| Formula | Symmetry | Case | Functional | Remark | Nearest-neighbor Si-O distance (charge state +6) [Å] | Si off-site displacement, q = +6 [Å] | Nearest-neighbor Si-O distance (charge state +4) [Å] | Si off-site displacement, q = +4 [Å] | Nearest-neighbor Si-O distance (charge state +2) [Å] | Si off-site displacement, q = +2 [Å] |
|---|---|---|---|---|---|---|---|---|---|---|
| body-centered tetragonal NbO2 | I4_1/a | Si atom occupying an O lattice site, Wyckoff position 16f, coordinated by 3 Nb at 2.04 Å on average | r²SCAN | this charge state isn't settled | 1.68 | 1.70 | 1.68 | 1.61 | 1.72 | 1.52 |